Computed values

Within r²SCAN, a neutral Se monovacancy in OsSbSe (space group P21/c) (Se-rich) is found to have an energy of formation of 4.7 eV.
Within r2SCAN+rVV10, InZrI6 (space group C2) is found to have a mean atomic volume of 40 Å³ per atom.
YbZn2As2(0001) (space group P-3m1) (Zn-terminated, with As beneath) was studied in r²SCAN, where its Zn surface-atom displacement along the outward normal, referenced to the slab center equals -0.28 Å.
O vacancy (V_O) diffusion in ZnRuO4 (space group P2/c) (ion charge: -2, path: the easiest that leads in all three directions) was studied in r2SCAN on a learned potential's paths, where its migration energy for three-dimensional diffusion equals 1.54 eV.
The (100) surface of Cr3GaC (space group Pm-3m) (ending in CrGa over Cr2C) was studied in r²SCAN, where its work function φ equals 4.0 eV.
Within r2SCAN with HSE06 band edges, Sn substituting for In in LaInS3 (space group Pnma) is found to have a no. of unpaired electrons for defect charge +1 of 0.00, a no. of unpaired electrons for defect charge 0 of 1 and a no. of unpaired electrons for defect charge -1 of 0.00.
Cd migration by the vacancy mechanism in ZnTe (zinc-blende, on Zn's site, paired with a vacancy of Zn, charge -2) was studied in RPA+ on r2SCAN's orbitals (remark: this method missed its lab check), where its migration energy E_m for 3D transport equals 1.34 eV.
K6Co2O5(110) (space group P42/mnm) (K-terminated, with K6Co2O6 beneath, from the bulk band edges) was studied in r2SCAN+U, where its electron affinity (EA) equals 0.2 eV.
Within r²SCAN, FeCoSn2(100) (space group P2/m) (terminated by a half-occupied layer of Fe, with Co beneath) is found to have a direction-averaged surface stress (tensile positive) of 1.4 N/m.
Within r²SCAN, Mg6Ge2Si(013) (space group Immm) (terminated by 3 Mg, with Ge2Si beneath) is found to have a specific surface energy of 0.7 J/m2.
A C monovacancy in AgC6F5 (space group Cmcm) (multiplicity 4, Wyckoff letter c, fractional position 0, 0.4, 0.25) was studied in HSE06 (remark: further charges may be stable), where its (0/−) CTL above the VBM equals 2.17 eV, its (0/−) CTL below the CBM equals 1.82 eV, its (−/2−) CTL above the VBM equals 3.60 eV and its (−/2−) CTL below the CBM equals 0.40 eV.
Within r2SCAN with HSE06 band edges, an interstitial H atom in MnAlSi (space group I4mm) is found to have a zero-phonon line for hole capture in charge state 0 of 1.44 eV, a lattice reorganization energy λ (h⁺ capture, initial q = 0) of 0.11 eV, a photoluminescence peak energy for radiative recombination of a valence-band hole with the defect in charge state 0 of 1.33 eV and a 300 K emission peak width (FWHM) for capture of a VBM hole by the 0 charge state of 0.18 eV.
CaMn4Al8(110) (space group I4/mmm) (terminated by 2 Al, with 2 Al and 2 Mn beneath) was studied in r²SCAN, where its work function φ equals 4.2 eV.
Within HSE06, Cs3LaBr6(100) (space group C2/c) (terminated by 0.5 Cs (out of 2 Cs), with 3 Br, Cs, La, Cs, 3 Br, 2 Cs and 2 Br beneath, from the bulk band edges) is found to have an electron affinity (EA) of 0.3 eV.
Within r²SCAN, Dy2Ni2Al(101) (space group Immm) (Dy-terminated, with 2 Ni beneath) is found to have a work function φ of 2.6 eV.
The (010) surface of Y5HfN6 (space group C2/m) (ending in Y2N2 over YHfN2) was studied in r²SCAN, where its N surface-atom displacement along the outward normal, referenced to the slab center equals -0.21 Å and its Y surface-atom displacement along the outward normal, referenced to the slab center equals -0.05 Å.
Within r2SCAN+U, a neutral Mo monovacancy in α-NiMoO4 (Wyckoff position 4i (0.22, 0, 0.86), Mo-rich limit) is found to have an energy of formation of 10.4 eV.
A defect pair of Mg substituting for Si and Mg substituting for Si in α-quartz SiO2 (space group P3221) was studied in r²SCAN (remark: Mg_Si–Mg_Si(-3) may not be converged; Mg_Si–Mg_Si(-4) may not be converged; Mg_Si–Mg_Si can rearrange into a lower defect), where its (3−/4−) CTL above the VBM equals 4.25 eV.
Within HSE06, F substituting for S in CdSbS2Cl (space group Pnma) (multiplicity 4, Wyckoff letter c, fractional position 0.05, 0.25, 0.61) is found to have a (+/−) CTL above the VBM of 1.92 eV and a (+/−) CTL below the CBM of 0.49 eV.
Within r²SCAN, Hf4Al11Si(001) (space group Pmmm) (terminated by 2 Al, with HfAl beneath) is found to have a work function φ of 4.2 eV.
perovskite EuPdH3(110) (terminated by a half-occupied layer of H, with EuPdH beneath) was studied in r²SCAN, where its work function φ equals 3.4 eV.
Within r2SCAN with HSE06 band edges, F substituting for O in BaAl2O(BO3)2 (space group R32) (site multiplicity 3, Wyckoff letter b, coordinates 0, 0, 0.5) is found to have a zero-phonon line for hole capture in charge state -1 of 5.32 eV, a lattice reorganization energy λ (h⁺ capture, initial q = -1) of 1.82 eV, an average phonon energy ⟨ħω⟩ for hole trapping at a defect of charge -1 of 68 meV, a lower-bound estimate of the Huang–Rhys parameter S for hole trapping in charge state -1 of 26.8, a classical activation barrier to radiationless hole capture at a centre of charge -1 of 1.68 eV and a photoluminescence peak energy for radiative recombination of a valence-band hole with the defect in charge state -1 of 3.50 eV.
A neutral Ba monovacancy in Ba2GaGeN (space group P21/m) (2e (0.2, 0.25, 0.96), Ba-rich environment) was studied in r2SCAN+rVV10, where its energy of formation equals 3.8 eV.
Within r²SCAN, a defect pair of As substituting for Si and O substituting for C in 4H-SiC (space group P63mc) is found to have a (3+/2+) CTL above the VBM of -0.30 eV and a (2+/+) CTL above the VBM of 0.28 eV.
Within r²SCAN, CuAsSe(001) (space group Pbcn) (Cu-terminated, with AsSe and Se beneath) is found to have a direction-averaged surface stress (tensile positive) of 0.8 N/m.
Within r²SCAN, CoPdP (space group P4/nmm) is found to have an enthalpy of formation of -0.6 eV per atom.
L-SbOF(102) (terminated by a half-occupied layer of Sb, with F (out of OF), O and Sb beneath, from the bulk band edges) was studied in HSE06, where its VBM depth below vacuum equals 5.7 eV.
Interstitial H in BaYAgTe3 (space group Cmcm) (in the growth that favours it most) was studied in r2SCAN+rVV10 with HSE06 band edges (remark: further charges may be stable), where its formation energy ΔE_f with the Fermi level at the center of the bandgap equals 1.89 eV.
A random substitutional alloy of YScO3 (space group Ia-3) was studied in r²SCAN, where its enthalpy of formation equals -3.8 eV per atom.
C substituting for O in tetragonal BaTiO3 (multiplicity 2, Wyckoff letter c, fractional position 0.5, 0, 0.52) was studied in r2SCAN with HSE06 band edges (remark: By its imaginary polar vibration the perfect crystal would distort at 0 K, and these numbers are for the undistorted form), where its zero-phonon line for hole capture in charge state -2 equals 2.47 eV, its lattice reorganization energy λ (h⁺ capture, initial q = -2) equals 0.83 eV, its average phonon energy ⟨ħω⟩ for hole trapping at a defect of charge -2 equals 64 meV, its lower-bound estimate of the Huang–Rhys parameter S for hole trapping in charge state -2 equals 12.9, its classical activation barrier to radiationless hole capture at a centre of charge -2 equals 0.82 eV and its photoluminescence peak energy for radiative recombination of a valence-band hole with the defect in charge state -2 equals 1.64 eV.
Within r²SCAN, a neutral Au monovacancy in MgAuGa (space group P-62m) (1a site (0, 0, 0), Au-rich conditions) is found to have an energy of formation of 1.5 eV.
Within r²SCAN, apatite-type Ba10(PO4)6S(0001) (Ba-terminated, with 3 O beneath, from the bulk band edges) is found to have an electron affinity (EA) of 0.3 eV.